DFT results

With DD-PBE0 on HSE06 geometries, we obtain for an antimony–gallium defect pair (Sb_Sn–Ga_Sn) in cassiterite (SnO₂) (charge +1, spin 1/2, about Cs symmetry, nucleus: Sn with 6 O at 2.07 Å, 4.66 Å from the atom with the most spin) an atomic spin population (Voronoi partitioning) of -0.001 electrons.

With PBEsol ΔSCF on r²SCAN geometries, we obtain for substitutional vanadium on the silicon site next to substitutional beryllium on the silicon site in 4H-SiC (No. 186) (4H polytype, charge -1, on the Si site with 4 C at 1.88 to 1.89 Å and the Si site with 4 C at 1.89 to 1.90 Å, atom: V with 4 C at 1.83 to 1.99 Å, part of the defect) (remark: such values missed their lab check, which had only other elements; less sure, as charge may have moved towards the hole) a V 2p core-level binding-energy shift relative to vanadium (V) on the Si site at charge +1 of -0.97 eV.

Calculations on an adatom of hydrogen on the NiSi(010) surface terminated by a mixed nickel–silicon layer (axes b < a < c, the most weakly bound atom of an adsorbed layer of 10.4 H atoms/nm² (6 per cell), with the others left on the surface, most stable site) with rev-vdW-DF2 yield a wavenumber ν̃ of the lowest of three localised hydrogen vibrations in a static lattice of 438 cm^-1, a middle of the three vibrational frequencies of H (host atoms fixed) of 975 cm^-1 and a H local vibrational mode (LVM) frequency, highest of three, host frozen of 1299 cm^-1.

With PBE0-D3(BJ)/SMD//B3LYP-D4, we obtain for NH₃-induced Si-Cl cleavage in Si(SiH₃)₃-Cl (halogen-etched Si cluster model, aqueous) (associative pathway, 3 additional explicit waters, etchant concentration 1 mol/L) (remark: this method missed its lab check; the change with temperature is unreliable; rough, as its top isn't a saddle) a lg(k/s⁻¹) per bond from Eyring theory at 80 °C and c(etchant) = 1 mol/L of 5.0.

With r²SCAN on HSE06 geometries, we obtain for a zinc–magnesium defect pair (Zn_Al–Mg_Al) in sapphire (Al₂O₃) (charge -1, spin 1/2, about C1 symmetry, nucleus: Al with 6 O at 1.86 to 1.97 Å, 1.86 Å from the atom with the most spin) (remark: HSE06, which gave the structure, may spread the hole too far) a ²⁷Al nuclear quadrupole coupling constant (NQCC) of -1.29 MHz and an atomic spin population (Voronoi partitioning) of -0.003 electrons.

Calculations on diffusion of the interstitial C in bulk NiAl with DFT (PBEsol) (remark: the same calculation in r2SCAN missed its lab check) yield a migration barrier Em of 0.42 eV.

Calculations on an O atom (bonded to 1 In and 3 Ga; to 3 Ga without the defect; 2.43 Å from the defect) at interstitial H (charge -1; as H on metal; nearest metals Ga at 1.7 Å, In at 2.1 Å, Ga at 2.5 Å, Ga at 3.1 Å and Ga at 3.4 Å) in amorphous In-Ga oxide (In:Ga = 1:2) with HSE06 on r²SCAN geometries (remark: such values missed their lab check; a learned potential made the glass; usually not the lowest form at this charge) yield a C_Q(¹⁷O) of 3.17 MHz.

With r²SCAN+rVV10, we obtain for a wurtzite Al₀.₆₇Sc₀.₃₃N(0001) capacitor with short-circuited Mo(110) electrodes (8 cation planes thick, ordered alloy with zigzag chains of the rarer cation, bcc Mo strained to fit the film, abrupt single-domain model, polarized from bottom to top, with one N vacancy in the layer of cation plane 2 from the bottom, one per 83 Å², neutral cell, planes counted from the interface that the polarization points away from) (remark: not checked against measurements) a N(EF) in cation plane 7 of 0.012 per eV per cation and a N(EF) in cation plane 8 of 0.056 per eV per cation.

Calculations on a recoil event initiated on the oxygen sublattice of SiO₂ (α-quartz structure, PKA coordinated by 2 Si, 180-atom supercell, T = 0 K, recoil direction ~3° from [101̄0] and 28° from the direction to a bonded neighbor, impact parameter 0.8 Å to the Si atom 1.4 Å ahead, single trajectory at a PKA energy of 35.7 eV) with RPBE on r²SCAN geometries (remark: not checked against measurements) yield a stored energy of the relaxed damage of 5.59 eV.

Calculations on a surface In atom (bonded to 3 P, and to S of the adsorbate; 0.5 Å below the adsorbate-free surface's top heavy atom) beside intact adsorbed H2S on pristine InP (110) facet (adsorbed at an areal density of 0.68/nm²) with r²SCAN on r²SCAN+rVV10 geometries yield a net Bader charge of the indium atom in the ground state of 0.92 e and a Q_Bader of In (final state, incl. core-hole charge) of 1.07 e.

Calculations on the band of the rock of CH3 bonded to Si (the higher in wavenumber of 2 such; 3 modes per cell) at the reacting site after the step O-H* + SiMe3(NMe2) → O-SiMe3* + HNMe2 on hydroxylated m-HfO₂(1̄11) surface (OH coverage: 2.3 nm⁻² terminal, 2.3 nm⁻² bridging) (simulation cell of 1.3 nm²) with DFT (PBEsol) (remark: not checked against measurements; the product may have lower forms; rough, from few k-points) yield a total in-plane IR intensity per cell (both components added) of 340 km/mol.

Calculations on Ta on free-standing pristine 1L h-BN under +6% biaxial strain (tensile) with RPBE on r²SCAN+rVV10 geometries (remark: the same calculation in r2SCAN+rVV10 missed its lab check) yield a depth of the deepest binding site below the free-atom energy (positive if bound) of 0.58 eV and a transition-state energy relative to the isolated atom, for passage through the sheet of 1.77 eV.